DFT results

Task: estimate the RPBE result for substitutional Zr on the Si sublattice paired with a single Si vacancy in ZrSi in Cmcm (remark: the same calculation in r2SCAN missed its lab check on diffusion in compounds).
Answer: migration barrier along the a axis 3.74 eV, total activation enthalpy of diffusion along [100], ΔHf + ΔHm, at stoichiometry and 300 °C 9.13 eV, activation energy for migration along [001] 2.43 eV, activation energy for diffusion along c (formation + migration), stoichiometric crystal at 300 °C 7.83 eV and Em (∥ c) from the lowest metastable minimum on the path 0.99 eV

Task: estimate the r2SCAN result for Ru migration by the vacancy mechanism in TaC in Fm-3m (on C's site, paired with a vacancy of C) (remark: not checked against measurements; activation energies built on it missed their lab check).
Answer: migration barrier in all three dimensions 2.78 eV and highest saddle-point energy for solute jumps, relative to the most stable solute–vacancy pair 1.42 eV

Task: estimate the PBEsol on r²SCAN geometries result for vacancy-mediated migration of W in Nb₄N₃ in I4/mmm (occupying the Nb lattice site, associated with a missing Nb atom) (remark: not checked against measurements; activation energies built on it missed their lab check).
Answer: in-plane migration barrier, (001) plane 3.76 eV, upper limit on the migration energy for diffusion in all three dimensions 4.76 eV and highest saddle-point energy for solute jumps, relative to the most stable solute–vacancy pair 3.76 eV

Task: estimate the RPBE result for the Al-site vacancy at the Al-terminated surface of the CsCl-type OsAl(100) slab (most stable termination, unreconstructed) (remark: the same calculation in r2SCAN missed its lab check on pure metals' adatoms; uses lower magnetic states in which it wasn't relaxed).
Answer: migration energy Em 1.31 eV and activation energy Q for diffusion, formation plus migration, at exact stoichiometry and 300 °C 2.31 eV

Task: estimate the RPBE result for the Ru-site vacancy at the Al-terminated surface of the CsCl-type RuAl(100) slab (most stable termination, unreconstructed) (remark: the same calculation in r2SCAN missed its lab check on pure metals' adatoms; uses lower magnetic states in which it wasn't relaxed).
Answer: migration energy Em 2.34 eV and activation energy Q for diffusion, formation plus migration, at exact stoichiometry and 300 °C 3.71 eV

Task: estimate the RPBE result for the Ni surface vacancy on Ni/Si-terminated L1_2-Ni₃Si(111) (surface reconstruction not considered) (remark: the same calculation in r2SCAN missed its lab check on pure metals' adatoms; uses lower magnetic states in which it wasn't relaxed).
Answer: migration energy Em 0.62 eV and activation energy Q for diffusion, formation plus migration, at exact stoichiometry and 300 °C 1.37 eV

Q: What does PBEsol give for Al_ad on Al/Hf-terminated HfAl(001) (CrB type) (surface reconstruction not considered) (remark: the same calculation in r2SCAN missed its lab check on pure metals' adatoms; this ideal face wouldn't be stable in equilibrium)?
A: The Em (∥ [100]) is 0.45 eV and the diffusion barrier Em perpendicular to [100] is 1.69 eV.

Q: What does RPBE give for the Si surface vacancy on Si/Ti-terminated C49-TiSi₂(001) (surface reconstruction not considered) (remark: the same calculation in r2SCAN missed its lab check on pure metals' adatoms; this ideal face wouldn't be stable in equilibrium)?
A: The Em (∥ [100]) is 0.87 eV, the total activation energy of diffusion (E_form + E_mig) in the [100] direction, stoichiometric crystal at 300 °C is 1.69 eV, the Em along [100] (from the lowest metastable state on the path) is 0.60 eV, the diffusion barrier Em perpendicular to [100] is 1.99 eV and the total activation energy of diffusion (E_form + E_mig), direction perpendicular to [100], stoichiometric crystal at 300 °C is 2.81 eV.

Task: estimate the optB86b-vdW on r²SCAN geometries result for vacancy-mediated migration of Ag in TaSi₂ in P6₂22 (occupying the Ta lattice site, associated with a missing Ta atom) (remark: not checked against measurements; an upper bound; a lower path may be missing; activation energies built on it missed their lab check).
Answer: migration barrier in all three dimensions 5.35 eV and highest saddle-point energy for solute jumps, relative to the most stable solute–vacancy pair 3.76 eV

Task: estimate the r²SCAN+rVV10 result for diffusion of the Mo self-interstitial along the coincidence interface of tetragonal MoSi2(110) with two sheets of graphene (4:13 interface supercell, layers twisted by 13.9°, graphene lattice strained 2.1% and 1.8%) (remark: the same calculation in r2SCAN missed its lab check; an idealized interface).
Answer: activation energy for migration along [1̄11] 1.12 eV, in-plane diffusion barrier normal to [1̄11] 1.12 eV, lowest-direction migration energy relative to bulk -0.26 eV and migration barrier in the easiest direction minus the bulk's, plus the segregation energy -7.41 eV

Q: What does r2SCAN give for Siᵢ migration in HfN in Fm3̄m (remark: not checked against measurements)?
A: The migration barrier in all three dimensions is 3.34 eV, the dissolution energy of Si at the rate-limiting saddle point (reference: bulk silicon) is 10.68 eV, the relative energy of the true interstitial configuration, referenced to the most stable configuration with the atom on a host site is 3.24 eV and the activation energy for migration as a true interstitial, with no stop on a host atom's site is 0.88 eV.

Q: What does HSE06 on r²SCAN geometries give for vacancy-mediated migration of Co in ZrN in Fm3̄m (occupying the N lattice site, associated with a missing N atom) (remark: not checked against measurements; a hybrid on so coarse a k-mesh is unreliable in a metal; activation energies built on it missed their lab check)?
A: The migration barrier in all three dimensions is 2.85 eV.

Q: What does HSE06 on r²SCAN geometries give for Si migration by the interstitial mechanism in WN in Pm-3m (remark: not checked against measurements; a structure wasn't relaxed in its final electronic state; a hybrid on so coarse a k-mesh is unreliable in a metal)?
A: The migration barrier in all three dimensions is 7.77 eV.

Task: estimate the RPBE result for a native Ca interstitial (Caᵢ) in CaSi₂ in R3̄m (remark: the same calculation in r2SCAN missed its lab check on diffusion in compounds; a lower path may exist).
Answer: activation energy for migration along [001] 2.36 eV and activation energy for diffusion along c (formation + migration), stoichiometric crystal at 300 °C 6.09 eV

Q: What does RPBE give for vacancy-assisted diffusion of substitutional Mg on W sites in body-centered cubic W (path: the lowest for long-range travel)?
A: The diffusion energy barrier is 1.71 eV.

Task: estimate the RPBE result for Mo_ad on bcc-Mo(321) (surface reconstruction not considered) (remark: the same calculation in r2SCAN missed its lab check).
Answer: Em (∥ [1̄11]) 0.64 eV, activation energy for diffusion parallel to [1̄11] (sum of formation and migration energies) 1.20 eV, diffusion barrier Em perpendicular to [1̄11] 1.53 eV and activation energy Q for diffusion across the [1̄11] direction, including formation and migration 2.08 eV

Q: What does PBEsol give for F migration by the interstitial mechanism in wurtzite BeO in P63mc (path: the lowest for long-range travel within one plane, charge -1) (remark: not checked against measurements)?
A: The diffusion energy barrier is 0.51 eV.

Task: estimate the PBEsol result for diffusion of the pair of substitutional S and a vacancy on Rh sites in bulk CsCl-type RhAl (remark: not checked against measurements).
Answer: energy barrier for migration 3.43 eV

Q: What does r2SCAN give for Al self-adatom on fcc Al(110) (surface reconstruction not considered) (remark: this method missed its lab check; this ideal face wouldn't be stable in equilibrium)?
A: The Em (∥ [1̄10]) is 0.45 eV and the diffusion barrier Em perpendicular to [1̄10] is 0.62 eV.

Q: What does PBEsol give for V_Al at the Al/Cu-terminated C2/m CuAl(001) surface (ideal truncation of the bulk, most favorable termination, lattice angle β = 125°) (remark: the same calculation in r2SCAN missed its lab check on pure metals' adatoms; its lowest form is Cu vacancy plus Cu on Al's site)?
A: The Em (∥ [01̄0]) is 0.94 eV, the total activation energy of diffusion (E_form + E_mig) in the [01̄0] direction, stoichiometric crystal at 300 °C is 1.88 eV and the transition-state energy relative to the unreconstructed defect for migration along [01̄0] is 0.67 eV.

Task: estimate the RPBE result for Ru_ad on Ru/Si-terminated RuSi(211) (CsCl type) (surface reconstruction not considered) (remark: the same calculation in r2SCAN missed its lab check on pure metals' adatoms; its lowest form is Ru on Si's site plus Si adatom; a lower path may exist; uses lower magnetic states in which it wasn't relaxed; this ideal face wouldn't be stable in equilibrium).
Answer: diffusion barrier Em perpendicular to [011̄] 1.68 eV, total activation energy of diffusion (E_form + E_mig), direction perpendicular to [011̄], stoichiometric crystal at 300 °C 3.54 eV and hopping barrier across [011̄] measured from the deepest metastable state on the hop path 1.60 eV

Task: estimate the PBEsol result for Znᵢ migration in wurtzite AlN (path: the lowest for long-range travel within one plane, charge +2) (remark: not checked against measurements).
Answer: diffusion energy barrier 0.75 eV

Q: What does RPBE give for Os vacancy in Os2Al3 in I4/mmm (remark: the same calculation in r2SCAN missed its lab check on diffusion in compounds; a lower path may exist; uses lower magnetic states in which it wasn't relaxed)?
A: The in-plane migration energy Em (⊥ c) is 2.21 eV and the activation energy for diffusion in the basal plane (formation + migration), stoichiometric crystal at 300 °C is 3.87 eV.

Task: estimate the r2SCAN result for diffusion of the Co self-interstitial in bulk B20 CoSi (remark: this method missed its lab check; not relaxed in its magnetic state).
Answer: energy barrier for migration 1.40 eV